Calculated properties

TaWMo2S8 (space group P3m1), (0001) biaxial strain, ε = +1%
functional: HSE06+D3(BJ)
calculated bandgap energy: 0.00 eV

ZnVO3 (space group Cmcm)
functional: HSE06
remark: without LO-TO splitting
highest-frequency Γ mode without LO–TO splitting: 1010 cm-1